Computed values

| crystal | case | functional | remark | result |
|---|---|---|---|---|
| a-HfSiO$_{4}$ | reaction Hf-O + H2S → Hf-SH + H-O of one molecule with one Hf-O bond, at one 2.02 Å bond picked as typical, with the attacked Hf bonded to 6 O, and the leaving O to 3 Hf at angles of 113° and 147° to the bond | transition-state theory on r2SCAN+rVV10 | not checked against measurements; a learned potential made the glass; other bonds change too; may be several orders of magnitude too high; the search is unsure in glasses with a metal; the attacked bond doesn't fully break; includes a lasting rearrangement of the glass; no tunnelling or back reaction | log10 of the rate per bond in s⁻¹ (in equilibrium with the gas at 1 bar, 25 °C) -20.4 |
| amorphous Al3O3N | reaction Al-N + H2 → Al-H + H-N of one molecule with one Al-N bond, at one 1.85 Å bond picked as typical, with the attacked Al bonded to 2 O and 2 N, and the leaving N to 4 Al at angles of 85°, 107° and 125° to the bond | transition-state theory on r2SCAN+rVV10 | not checked against measurements; a learned potential made the glass; other bonds change too; may be several orders of magnitude too high; the search is unsure in glasses with a metal; the attacked bond doesn't fully break; no tunnelling or back reaction | log10 of the rate per bond in s⁻¹ (in equilibrium with the gas at 1 bar, 25 °C) -39.1 |
| amorphous MgSiO3 | reaction Mg-O + H2 → Mg-H + H-O of one molecule with one Mg-O bond, at one 2.02 Å bond picked for a low product, with the attacked Mg bonded to 5 O, and the leaving O to 1 Si and 2 Mg at angles of 91° and 137° to the bond | transition-state theory on r2SCAN+rVV10 | not checked against measurements; a learned potential made the glass; other bonds change too; the search is unsure in glasses with a metal; counted from a lower form of the glass; no tunnelling or back reaction | log10 of the rate per bond in s⁻¹ (in equilibrium with the gas at 1 bar, 400 °C) -10.4; log10 of the rate per bond in s⁻¹ (in equilibrium with the gas at 1 bar, 900 °C) -3.1 |
| a-Y$_{2}$Si$_{2}$O$_{7}$ | reaction Si-O + NH3 → Si-NH2 + H-O of one molecule with one Si-O bond, at one 1.65 Å bond picked for a low product, with the attacked Si bonded to 4 O, and the leaving O to 1 Si and 2 Y at angles of 92° and 122° to the bond | transition-state theory on r2SCAN+rVV10 | not checked against measurements; a learned potential made the glass; other bonds change too; the search is unsure in glasses with a metal; rough, as the saddle's unstable mode wasn't resolved; no tunnelling or back reaction | log10 of the rate per bond in s⁻¹ (in equilibrium with the gas at 1 bar, 400 °C) -12.2; log10 of the rate per bond in s⁻¹ (in equilibrium with the gas at 1 bar, 900 °C) -5.3 |
| borophosphosilicate glass with a 3:2:14 molar ratio of boron to phosphorus to silicon (model composition Si$_{28}$B$_{6}$P$_{4}$O$_{75}$) | reaction Si-O + CH3OH → Si-OCH3 + H-O of one molecule with one Si-O bond, at one 1.66 Å bond picked for a low transition state, with the attacked Si bonded to 4 O, and the leaving O to 1 P and 1 Si at an angle of 123° to the bond | transition-state theory on r2SCAN+rVV10 | not checked against measurements; the glass is a bond-switching model; other bonds change too; rough, as the saddle's unstable mode wasn't resolved; includes a lasting rearrangement of the glass; a higher saddle may lie on the way; no tunnelling or back reaction | log10 of the rate per bond in s⁻¹ (in equilibrium with the gas at 1 bar, 400 °C) 3.0; log10 of the rate per bond in s⁻¹ (in equilibrium with the gas at 1 bar, 900 °C) 3.5 |
| H$_{12}$Si$_{108}$ model of a-Si:H with 10% H | reaction Si-Si + CH3OH → Si-OCH3 + H-Si of one molecule with one Si-Si bond, at one 2.29 Å bond picked as typical, with the attacked Si bonded to 2 H and 2 Si, and the leaving Si to 4 Si at angles of 101°, 103° and 132° to the bond | transition-state theory on r2SCAN+rVV10 | not checked against measurements; a learned potential made the glass; other bonds change too; some cells of the glass have a lower form; may be several orders of magnitude too high; the highest of 2 saddles; the attacked bond doesn't fully break; a higher saddle may lie on the way; no tunnelling or back reaction | log10 of the rate per bond in s⁻¹ (in equilibrium with the gas at 1 bar, 25 °C) -39.2 |
| a-ZnSnO$_{3}$ | reaction Sn-O + HF → Sn-F + H-O of one molecule with one Sn-O bond, at one 2.05 Å bond picked for a low transition state, with the attacked Sn bonded to 6 O, and the leaving O to 3 Sn at angles of 109° and 144° to the bond | transition-state theory on r2SCAN+rVV10 | not checked against measurements; a learned potential made the glass; the search is unsure in glasses with a metal; rough, as the saddle's unstable mode wasn't resolved; the attacked bond doesn't fully break; the energy may include a settling of the glass; no tunnelling or back reaction | log10 of the rate per bond in s⁻¹ (in equilibrium with the gas at 1 bar, 400 °C) 6.0; log10 of the rate per bond in s⁻¹ (in equilibrium with the gas at 1 bar, 900 °C) 5.7 |
| amorphous GeO2 | reaction Ge-O + NH3 → Ge-NH2 + H-O of one molecule with one Ge-O bond, at one 1.76 Å bond picked as typical, with the attacked Ge bonded to O at 1.76, O at 1.76, O at 1.76 and O at 1.77 Å, and the leaving O to 2 Ge at an angle of 126° to the bond | transition-state theory on r2SCAN+rVV10 | not checked against measurements; a learned potential made the glass; other bonds change too; may be several orders of magnitude too high; the highest of 2 saddles; includes a lasting rearrangement of the glass; a higher saddle may lie on the way; no tunnelling or back reaction | log10 of the rate per bond in s⁻¹ (in equilibrium with the gas at 1 bar, 25 °C) -17.9 |